Computed values

Mn-on-W substitution at the tetragonal-WSi2(110)/3C-SiC(111) coincidence interface, Si-terminated on the SiC side, most stable site, one solute atom per 0.71 nm², matched at 4:9 surface cells, rotated by 0.2°, SiC strained by -1.7% and -2.5% by DFT-r2SCAN (remark: an idealized interface, with no sites tried inside the SiC) -> nearest Si neighbor distance of the Mn solute 2.38 Å, nearest W neighbor distance of the Mn solute 3.07 Å, net Bader charge of the Mn solute -0.03 e, Hirshfeld magnetic moment of the Mn solute 0.00 μ_B, Mn solute Voronoi volume 12.5 Å3